DFT-r2SCAN gives Mg2Zn2Se3Te (Pm, no. 6) an E_form of -1.06 eV/atom.
vdW-DF-cx gives boron monoselenide (R3m, no. 160) an atomic volume of 16.4 A^3/atom.
LDA+U predicts that LuHBr2 (P63/mmc, no. 194) has a computed E_gap of 3.22 eV.
r2SCAN50 predicts that CdHg3ZnS5 (R3m, no. 160) (at 1.5 GPa) has a computed E_gap of 3.39 eV.
SevenNet-l3i5 (machine-learned potential) predicts that SiGe4C (I-4m2, no. 119) (at 3 GPa) (remark: without LO-TO splitting) has a highest phonon wavenumber at q = 0 (without LO–TO splitting) of 517 cm-1.
DFT-PBEsol predicts that LiHTe (Ama2, no. 40) has a static dielectric constant ε0 of 5.9.
optB88-vdW gives LiGaSSe (R3m, no. 160) a N(E) within ~0.2 eV of EF of 0.128 states/eV per atom.
MACE-MPA-0 (machine-learned potential) predicts that lead diselenide (I4/mcm, no. 140) has an atomic volume of 27.4 A^3/atom.